First-principles data

Q: What does ωB97X-D3(BJ) give for the transition state of the gas-phase oxidative addition Ir(acac) + CH4 → IrH(acac)(CH3) (singlet path, step 2 of 2; acac: acetylacetonate)?
A: The magnitude of the imaginary wavenumber is 344 cm-1 and the total Hirshfeld charge of the reactant 1 fragment is -0.03 e.

Q: What does ωB97X-D3(BJ) give for the transition state of the gas-phase ligand exchange Rh(C2H4)2(acac) + SiH2Cl2 → Rh(C2H4)2Cl + SiH2ClOC(CH3)(CHC(CH3)(O)) (singlet path; acac: acetylacetonate)?
A: The magnitude of the imaginary wavenumber is 114 cm-1 and the total Hirshfeld charge of the reactant 1 fragment is 0.26 e.

Q: What does ωB97X-D3(BJ) give for the transition state of the gas-phase abstraction Pt(MeCp)(CH3)3 + O → Pt(MeCp)(CH2)(CH3)2 + OH (triplet path)?
A: The magnitude of the imaginary wavenumber is 831 cm-1, the total Hirshfeld charge of the reactant 1 fragment is 0.15 e and the Nα − Nβ on the first reactant fragment is 0.50.